When the removal of one surface atom as SiF(g) on H-capped 4H-SiC(000-1) with 12.2 H per nm² swapped for F (one H on every top C before exchange) (0.98 nm^2 surface supercell) is calculated with rev-vdW-DF2//r2SCAN+rVV10 (remark: not checked against measurements; a rebuilt layer, which a real surface needn't reach; an upper bound; on the hexagonally stacked one of this polytype's two terraces), the energy of removal at the most favourable site found, using surface ligands where any are needed is 7.17 eV.